HSE06 + transition-state theory with r2SCAN prefactors gives H_i in a-Sn-Zn-O (Sn:Zn = 1:2) (154-atom sample no. 1) (remark: a learned potential made the glass; the activation energy is too high, to judge by measurements on In-Ga-Zn oxides) an Ea from an Arrhenius fit of the defect diffusivity over 100–400 °C, charge state +1 of 1.12 eV and a lg(D0 / cm² s⁻¹), charge state +1, Arrhenius fit over 100–400 °C of -3.2.

r2SCAN + transition-state theory predicts that interstitial H in amorphous In-W oxide (In:W = 5:1) (165-atom sample no. 6) (remark: a learned potential made the glass; the activation energy is too high, to judge by measurements on In-Ga-Zn oxides) has an Ea from an Arrhenius fit of the defect diffusivity over 100–400 °C, charge state +1 of 1.26 eV and a lg(D0 / cm² s⁻¹), charge state +1, Arrhenius fit over 100–400 °C of -0.5.

r2SCAN + transition-state theory predicts that H_i in a-In-Hf-O (In:Hf = 5:1) (155-atom sample no. 1) (remark: a learned potential made the glass; the activation energy is too high, to judge by measurements on In-Ga-Zn oxides) has an Ea from an Arrhenius fit of the defect diffusivity over 100–400 °C, charge state +1 of 1.25 eV and a lg(D0 / cm² s⁻¹), charge state +1, Arrhenius fit over 100–400 °C of -1.3.